DFT results

According to r2SCAN, CaMgAuGa in C2/m has a modulus of the magnesium nuclear quadrupole coupling e²Qq/h of 7.20 MHz, a highest nuclear quadrupole resonance frequency of magnesium of 1.91 MHz, a zz component of the Ga electric-field-gradient tensor in its principal axis system of 4.15 ×10²¹ V/m², an EFG asymmetry parameter η at the Ga site of 0.05, a modulus of the gallium nuclear quadrupole coupling e²Qq/h of 17.1 MHz and a highest nuclear quadrupole resonance frequency of gallium of 8.58 MHz.